1. MnSiAsSe [I4/m]: r²SCAN cell volume per atom 26.0 A^3/atom
2. Sm3YPt4O14 [R-3m]: HSE06 (remark: 4f levels left out) calculated Eg 2.90 eV
3. V5Ge3 [P63/mcm]: r²SCAN largest atom-resolved magnetic moment 1.47 μB, magnetic polarization J 0.17 T, abs(P(EF)) 20 %
4. BaLaCuTiO6 [P4/mmm]: r2SCAN+U weight fraction released as O2 in the first step 1.7 %
5. Sc2TiB5 [Cmcm], (010) surface: r²SCAN work function Φ 3.23 eV
6. ScLa3O [Pm-3m], (100)-oriented surface: r2SCAN+rVV10 surface formation energy 1.05 J m-2
7. InLi3O3 [P1]: r2SCAN+rVV10 shear modulus μ 64 GPa, Young's modulus 161 GPa
8. KPbBiTeO6 [R-3]: r²SCAN net magnetization 0.00 μ_B/atom
9. Al2Co6Fe14MnCr [Pmm2]: r²SCAN mass per unit volume 7.56 g/cm3, cohesive energy 4.63 eV atom⁻¹, density of states at the Fermi level 0.483 per eV per atom
10. Sr3KSbO6 [R-3c]: r²SCAN cell volume per atom 15.3 A^3/atom
11. CsBaSr2Ge4 [Pmmn], (001) surface: r²SCAN work function Φ 1.08 eV
12. AsP3S6 [P-1]: HSE06+D3 calculated Eg 2.72 eV
13. TlBe4Cu4Ni [P4/nmm]: r²SCAN mass per unit volume 7.78 g/cm3, cohesive energy 3.84 eV atom⁻¹, density of states at the Fermi level 0.302 per eV per atom
14. PaNiLaBaO6 [Pc]: r2SCAN+U (remark: the magnetic order is undecided) net magnetization 0.00 μ_B/atom
15. Al2Si2Te7 [C2], neutral Vac_Si center, Si-rich: r²SCAN energy of formation 1.56 eV
16. orthorhombic dichromium boride, (011)-oriented surface, no spin: r²SCAN surface formation energy 3.59 J m-2
17. Ga(NO2)3 [R-3c]: r²SCAN mass per unit volume 2.01 g/cm3, energy relative to the most stable decomposition products 200 meV/atom, cohesive energy 3.87 eV atom⁻¹
18. Nb9Se2S2 [C2/m]: r²SCAN Wulff-shape surface energy Σγ_hkl A_hkl/ΣA_hkl 0.63 J m-2, fraction of the Wulff shape covered by the predominant {hkl} family 65 %, flatness of the crystal's equilibrium form 4.05, elongation of the Wulff shape 1.17, Wulff shape sphericity Ψ 0.64, energy of formation of a 5 nm nanocrystal -0.498 eV atom⁻¹
19. NaBiO3 (sodium metabismuthate) [P-1]: r2SCAN+rVV10 bulk modulus 65 GPa
20. InTiB [Cmmm]: r²SCAN E_f -0.59 eV atom⁻¹
21. Mn4Mg21Ca3O32 [Cmmm]: HSE06 net magnetization 0.00 μ_B/atom
22. Tl2Ge2S3 [R-3m]: vdW-DF3-opt2 E_f -0.32 eV atom⁻¹
23. SnGeTe2 [R3m]: r2SCAN+rVV10 calculated Eg 0.43 eV
24. Sc2TeO6 (scandium tellurate) [P321]: r²SCAN cell volume per atom 11.8 A^3/atom
25. LiPtRhO4 [Imma]: r²SCAN mass per unit volume 7.72 g/cm3, energy relative to the most stable decomposition products -3 meV/atom, cohesive energy 4.58 eV atom⁻¹
26. chalcopyrite MgGeSb2: the study of doping limits (r2SCAN+rVV10, against HSE06's band edges) EC − EF at the n-type doping limit 0.13 eV, VBM-referenced Fermi energy at the hole-doping limit -0.10 eV, lower of the n-type and p-type doping limits -0.10 eV
27. Sb3TeSe3 [I-43m]: r2SCAN+rVV10 cell volume per atom 29.2 A^3/atom
28. Au3Y [Pmmn], (001)-oriented surface: the study of adsorption in HSE06 (starting from r2SCAN's structures) O adsorption energy (HSE06) 0.87 eV
29. Ga11ScCd12Ag12Te36 [Cm], no spin: r2SCAN+rVV10 E_f -0.38 eV atom⁻¹
30. MgTi7V7O28S [P1]: r2SCAN+U E_f -2.75 eV atom⁻¹
31. V2Tl3RbO7 [P3m1]: HSE06 calculated Eg 3.29 eV
32. ZnTl2B2O5 [C2]: HSE06 calculated Eg 3.78 eV